crystal & space group & method & formation energy [eV/atom] & lab value \\
\hline
CeBaCl$_{3}$F$_{3}$ & P$\bar{6}$, hexagonal & r²SCAN & -3.22 & - \\
Ca$_{4}$Sb$_{3}$ & I$\bar{4}$3d, cubic & r²SCAN & -1.18 & - \\
Hg$_{4}$Ag$_{5}$P$_{8}$Cl$_{5}$ & C2/m, monoclinic & r2SCAN+rVV10 & -0.38 & - \\
AlLiB$_{2}$ & R$\bar{3}$m, rhombohedral & r²SCAN & -0.15 & - \\
CaLi$_{2}$S$_{2}$ & P$\bar{3}$m1, trigonal & r2SCAN+rVV10 & -1.90 & - \\
KAuSe & Cmcm & r²SCAN & -0.85 & - \\
ThTc2 & Fd-3m & r²SCAN & -0.07 & - \\
GeTe & Pnma, orthorhombic & r2SCAN+rVV10 & -0.01 & GeTe (R3m): formation enthalpy -7.8 kcal/mol (298 K) \\
Hf$_{2}$BaSe$_{4}$ & C2/m, monoclinic & r2SCAN+rVV10 & -1.68 & - \\
ZrNiAl-type SnPtLa & - & r²SCAN & -1.16 & - \\
In$_{2}$MgLi$_{2}$ & R$\bar{3}$m, rhombohedral & r²SCAN & -0.26 & - \\
BiCO$_{3}$F & Pnma, orthorhombic & HSE & -1.60 & - \\